Q: What does r²SCAN give for Sn_Ga in zinc-blende GaAs (F-43m) (charge +1)?
A: The distance from Sn to As (the 4 nearest As) is 2.60 Å and the stretching force constant between Sn and As (the 4 nearest As) is 6.8 eV/Å².